First-principles data

| Formula | Space group | Theory | Alloy formation enthalpy from the Fm3̄m parent compounds RbCl and RbBr [meV atom⁻¹] |
|---|---|---|---|
| Rb2BrCl | P4/mmm | revPBE+D3(BJ) | 9.077 |